Simulation summary

Ba2Sc2O5 in Cmmm, (010) surface | r²SCAN | ionization potential 4.78 eV
rhombohedral LiHF2 in #166, (01-12) facet | r²SCAN | ionization potential 9.23 eV
Tl2Ti5O11 in C2/m, (100) surface | r²SCAN+U+rVV10 | ionization potential 5.89 eV
Ag2Mg3Cd2I12 in P2/m, (001) surface | r²SCAN | ionization potential 6.50 eV
LiIrSi2O6 in C2/c, (021) surface | r²SCAN | ionization potential 5.46 eV
tetragonal CdBeSe2 in #122, (102) facet | r²SCAN+rVV10 | ionization potential 6.13 eV
PdV2O6 in C2/c, (021) surface | r²SCAN+U+rVV10 | ionization potential 6.67 eV
Sr3Bi3Ge3(OH)2Se9F in C2/m, (001) surface | r²SCAN+rVV10 | ionization potential 1.92 eV
grossular (Ca3Al2Si3O12), (110) facet | r²SCAN | ionization potential 5.92 eV
monoclinic Ba2SnS4 in #14, (110) facet | r²SCAN+rVV10 | ionization potential 4.68 eV
monoclinic SnGe3(SeO3)8 in #14, (010) facet | r²SCAN+rVV10 | ionization potential 7.82 eV
monoclinic Cs2Ti2O5 in #12, (001) facet | r²SCAN | ionization potential 4.65 eV